First-principles data

Calculations on Li₂Pb₂Se₃ (lithium lead selenide) (C2/m) with PBEsol yield a volume of 24.6 Å³ per atom.
With HSE06, we obtain for Sc3Zn2Al (P-3m1) a volume of 19.0 Å³ per atom.